Computed values

We ran r²SCAN on a Co2NiSi6(100) slab in I4/mmm, #139 (3.8 Å thick) and found that its work function is 4.81 eV.

Experimentally, CdS (P63mc) has a work function of 5.01 eV. We ran DFT-LDA on a rocksalt CdS(110) slab (13.4 Å thick) and found that its work function is 5.04 eV.

When the (0001) surface of Nb2Mn in P-3m1 (8.5 Å film) is calculated with DFT-LDA (remark: doubtful), the work function is 3.86 eV.

In the lab, K (Im-3m) shows a work function of 2.15 eV (mean of several measurements). We ran GGA-PBE on a bcc K(111) slab (7.6 Å thick) and found that its work function is 2.24 eV.

When a Sc2Ni2Sn(100) slab in P4/mbm, #127 (7.1 Å thick) is calculated with GGA-PBE, the work function is 3.45 eV.

We ran GGA-PBE on a slab cut parallel to the (100) plane of RuNi (slab thickness ca. 8 Å, Miller indices {111} in the underlying cubic lattice, Cu substitution at the outermost Ni positions) and found that its work function is 4.91 eV.

When a slab cut parallel to the (010) plane of NiSi2P3 (≈11-Å-thick layer, indices in the ordered crystal's lattice basis) is calculated with GGA-PBEsol, the work function is 5.54 eV.

We ran GGA-PBEsol on a ZrTi4N5(100) slab in C2/m, #12 (4.4 Å thick) and found that its work function is 4.11 eV.

As measured, the (100) surface of Sn (I41/amd) has a work function of 4.4 eV ((100) face). We ran DFT-LDA on a beta-Sn(100) slab (8.7 Å thick) and found that its work function is 4.49 eV.

We ran WC on a slab cut parallel to the (11-20) plane of Ta2BP (thickness ≈ 8 Å, indices referred to the ordered cell, Ga substituted for the outermost B) and found that its work function is 4.85 eV.

When the (11-20) surface of WTiC2 in R-3m (6.1 Å film) is calculated with r²SCAN, the work function is 4.18 eV.

When the (100) surface of Nb2CN in Imm2 (9.0 Å film) is calculated with r²SCAN, the work function is 4.01 eV.

We ran r²SCAN on a MoSiC2(11-20) slab in P63mc, #186 (7.7 Å thick) and found that its work function is 4.59 eV.

We ran PW91 on a WP2(100) slab in C2/m, #12 (14.8 Å thick) and found that its work function is 4.54 eV.

When the (110) surface of HfTiGe2Si2 in F222 (8.6 Å film) is calculated with DFT-LDA, the work function is 4.26 eV.

When a slab cut parallel to the (100) plane of ZrGa3 (about 10 Å thick, with silicon in place of the outermost gallium) is calculated with DFT-LDA, the work function is 4.56 eV.

When a Ta2VC3(100) slab in Immm, #71 (9.2 Å thick) is calculated with GGA-PBEsol, the work function is 4.22 eV.

When the (110) surface of PtNi4Al5 in P4/mmm (8.2 Å film) is calculated with r²SCAN, the work function is 4.83 eV.

We ran r²SCAN on a slab cut parallel to the (110) plane of LiAg (thickness: approx. 11 Å) and found that its work function is 3.55 eV.

We ran GGA-PBEsol on a slab cut parallel to the (0001) plane of Ce2O3 (thickness: approx. 12 Å) and found that its work function is 2.62 eV.

We ran r²SCAN on a V3B4(100) slab in Immm, #71 (4.4 Å thick) and found that its work function is 4.72 eV.

We ran GGA-PBE on the (100) surface of PtNiGe in Pmmn (4.2 Å film) and found that its work function is 4.84 eV.

We ran DFT-LDA on a slab cut parallel to the (100) plane of Ni2GeSi (thickness: approx. 9 Å) and found that its work function is 4.85 eV.

We ran PBE+D3(BJ) on substitutional Pb on the Ga site (Pb_Ga) in a sheet of GaS (site fraction 1/18) (remark: doubtful) and found that its work function is 4.55 eV.